DFT-PBEsol predicts that tetragonal AlMn2Cr (space group P4/mmm) has an energy of formation of -0.18 eV/atom. DFT-PBEsol gives a (100)-cut slab of AlPtCa (about 7 Å thick, with Sn for the outermost Al) a work function of 4.00 eV. DFT-PBEsol predicts that the (110) face of tetragonal Cu4RuY5 (space group P4/mmm) (9.6 Å film) has a density of states within about 0.2 eV of the Fermi level of 0.821 states/eV per atom. r2SCAN+rVV10 gives copper on the silver site (Cu_Ag) in rhombohedral AgAsO3 (space group R-3) (1 in 8) a substitution energy of 0.20 eV. DFT (r2SCAN) gives CaGa2Sn (space group Pnma) a volume of 23.6 Å³/atom. DFT (r2SCAN) gives a neutral Cd vacancy in LiCdBO3 (space group P-6) (36-atom cell) a mean outward shift of the defect site's first shell of neighbours of 0.197 Å and a largest shift of a host atom of 0.222 Å. DFT (r2SCAN) predicts that tetragonal VCaF4 (space group I4_1md) has a largest spin moment on one atom of 2.429 μB. hybrid DFT (HSE06) gives sulfur on the chlorine site (S_Cl) (2-fold site) in monoclinic PuK2Cl6 (space group C2/m) (1 in 24) a computed gap between filled and empty levels of 2.219 eV, a net spin moment of the cell of 15 μB and a largest spin moment on one atom of 4.251 μB. DFT (r2SCAN) gives hexagonal Cr2W2CN3 (space group P-6m2) a lattice constant a of 2.793 Å and a lattice constant c of 10.91 Å. SCAN+rVV10 predicts that a neutral Bi vacancy in La2BiO2 (space group I4/mmm) (25-atom cell) has a density of states within about 0.4 eV of the Fermi level of 0.216 states/eV per atom. r2SCAN+D3(BJ) gives antimony on the selenium site (Sb_Se) (site 2 of 3) in monoclinic Zn4Cd2S3Se3 (space group Pm) (1 in 6) (remark: doubtful) a net spin moment of the cell of 0.333 μB and a largest spin moment on one atom of 0.088 μB. TASK predicts that the (11-20) surface of RbAu3Si (space group R3m) (17.0 Å film) has a work function of 2.68 eV. r2SCAN0 predicts that N substituting for O (5-fold site) in SrTiO3 (space group Imma) (4.17% N) has a computed gap between filled and empty levels of 2.932 eV, a net spin moment of the cell of 1 μB and a largest spin moment on one atom of 0.689 μB. DFT-PBEsol gives the (010) face of orthorhombic K2CsCl3 (space group Immm) (6.6 Å film) a computed band gap of 4.86 eV. DFT (r2SCAN) gives monoclinic Al2In3As5 (space group C2/m) a density of states within about 0.4 eV of the Fermi level of 0.434 states/eV per atom. hybrid DFT (HSE06) gives rhombohedral TlKCl2 (space group R3m) a computed widest gap near the Fermi level of 4.825 eV and a computed gap between filled and empty levels of 4.825 eV.